DFT results

We ran r2SCAN on Y<sub>2</sub>TiRh<sub>4</sub>P<sub>3</sub> (space group P-4m2) and found that its optical reflectivity R at 450 nm is 48 %, its optical reflectivity R at 550 nm is 50 %, its optical reflectivity R at 633 nm is 44 % and its optical reflectivity R at 650 nm is 43 %.
When CsMn<sub>2</sub>P<sub>2</sub> (space group I4/mmm) is calculated with r2SCAN, the optical reflectivity R at 450 nm is 26 %, the optical reflectivity R at 550 nm is 26 %, the optical reflectivity R at 633 nm is 36 % and the optical reflectivity R at 650 nm is 36 %.
We ran r2SCAN on SrAu<sub>2</sub>Zn<sub>5</sub> (space group Immm) and found that its optical reflectivity R at 450 nm is 75 %, its optical reflectivity R at 550 nm is 74 %, its optical reflectivity R at 633 nm is 75 % and its optical reflectivity R at 650 nm is 74 %.
When Mg<sub>5</sub>Pd (space group Pmma) is calculated with r2SCAN, the optical reflectivity R at 450 nm is 81 %, the optical reflectivity R at 550 nm is 83 %, the optical reflectivity R at 633 nm is 84 % and the optical reflectivity R at 650 nm is 84 %.
When Ti<sub>4</sub>InSbN<sub>2</sub> (space group P-6m2) is calculated with r2SCAN, the optical reflectivity R at 450 nm is 51 %, the optical reflectivity R at 550 nm is 52 %, the optical reflectivity R at 633 nm is 55 % and the optical reflectivity R at 650 nm is 56 %.
When Sc<sub>2</sub>Ni<sub>2</sub>Sn (space group Immm) is calculated with r2SCAN, the optical reflectivity R at 450 nm is 50 %, the optical reflectivity R at 550 nm is 52 %, the optical reflectivity R at 633 nm is 52 % and the optical reflectivity R at 650 nm is 52 %.
When Ba<sub>3</sub>Sr<sub>2</sub>Au<sub>4</sub> (space group C2/m) is calculated with r2SCAN, the optical reflectivity R at 450 nm is 73 %, the optical reflectivity R at 550 nm is 72 %, the optical reflectivity R at 633 nm is 68 % and the optical reflectivity R at 650 nm is 68 %.
When La<sub>6</sub>PdZn<sub>5</sub> (space group Cmmm) is calculated with r2SCAN, the optical reflectivity R at 450 nm is 59 %, the optical reflectivity R at 550 nm is 59 %, the optical reflectivity R at 633 nm is 57 % and the optical reflectivity R at 650 nm is 57 %.
We ran r2SCAN on Ca<sub>2</sub>LaIn<sub>3</sub> (space group Cmmm) and found that its optical reflectivity R at 450 nm is 59 %, its optical reflectivity R at 550 nm is 60 %, its optical reflectivity R at 633 nm is 61 % and its optical reflectivity R at 650 nm is 61 %.
When Au<sub>2</sub>InBi (space group R-3m) is calculated with r2SCAN, the optical reflectivity R at 450 nm is 78 %, the optical reflectivity R at 550 nm is 78 %, the optical reflectivity R at 633 nm is 82 % and the optical reflectivity R at 650 nm is 82 %.
When Zr<sub>2</sub>Ta<sub>3</sub>Ru (space group P6<sub>3</sub>/mmc) is calculated with r2SCAN, the optical reflectivity R at 450 nm is 51 %, the optical reflectivity R at 550 nm is 61 %, the optical reflectivity R at 633 nm is 65 % and the optical reflectivity R at 650 nm is 65 %.
When tetragonal Fe<sub>2</sub>B (space group I4/mcm) is calculated with r2SCAN, the optical reflectivity R at 450 nm is 52 %, the optical reflectivity R at 550 nm is 54 %, the optical reflectivity R at 633 nm is 54 % and the optical reflectivity R at 650 nm is 54 %.